Computed values

r2SCAN+D4 run on GaSe (gallium(II) selenide) (space group P3m1) finished: net spin moment = 0.00 μB per atom
DFT-LDA run on BaCu2As2 (space group I4/mmm) finished: net spin moment = 0.00 μB per atom
r2SCAN+D4 run on SiO2 (silicon dioxide) (space group I-42d) finished: net spin moment = 0.00 μB per atom
r2SCAN+rVV10 run on LuTaC (space group P3m1) finished: net spin moment = 0.13 μB per atom
r2SCAN+rVV10 run on Li2BeH4 (lithium tetrahydroberyllate) (space group I-4) finished: net spin moment = 0.00 μB per atom
r2SCAN meta-GGA run on LiCu2O3 (space group Pmmn) finished: net spin moment = 0.00 μB per atom
r2SCAN+rVV10 run on K2Au2SnS4 (space group P-1) finished: net spin moment = 0.00 μB per atom
r2SCAN meta-GGA run on CaIn4P4 (space group P-3m1) finished: net spin moment = 0.00 μB per atom
r2SCAN meta-GGA run on LaPtGe (space group P-6m2) finished: net spin moment = 0.00 μB per atom
r2SCAN meta-GGA run on Os2TaGa (space group Fm-3m) finished: net spin moment = 0.00 μB per atom
r2SCAN meta-GGA run on Mg2Rh5SiB2 (space group P4/mbm) finished: net spin moment = 0.00 μB per atom
r2SCAN meta-GGA run on PaRu2Ga (space group Fm-3m) finished: net spin moment = 0.00 μB per atom
r2SCAN meta-GGA run on Nb2VN3 (space group P-62m) finished: net spin moment = 0.00 μB per atom
r2SCAN+rVV10 run on KSbBr2Cl2 (space group P2/c) finished: net spin moment = 0.00 μB per atom
r2SCAN+rVV10 run on Sn2P2Se6 (tin selenohypodiphosphate) (space group Pc) finished: net spin moment = 0.00 μB per atom
r2SCAN meta-GGA run on B20 nickel monosilicide (space group P213) finished: net spin moment = 0.00 μB per atom